When a bilayer of SnSSe (Se-Sn-S from the bottom) on GaSe midway between AbbA BaC and AbbA CbA stacking (anion positions in capital letters, lowest plane first, strained to remove the lattice mismatch) is calculated with HSE06-D3(BJ) on r2SCAN+rVV10 geometries (remark: not checked against measurements; sensitive to the layer spacing, which this method didn't relax), the relative stacking energy (AbbA BaC set to zero) is 21.13 meV per unit cell.